* C16H48Ge4In2P2 in P-1: HSE06+D3 volume per atom 10.4 Å3/atom
* MoRu6Co3 in P3m1: r2SCAN+rVV10 DOS within ~0.2 eV of E_F 0.874 states/eV per atom, spin polarization around the Fermi energy -21.67 %, largest atomic spin magnetic moment 1.940 μB